Task: estimate the r2SCAN result for CsTa3O6(SeO3)2 [P-3m1].
Answer: calculated band gap 3.2 eV

Task: estimate the r2SCAN+U result for monoclinic BiCrAsO6 [C2].
Answer: calculated band gap 0.8 eV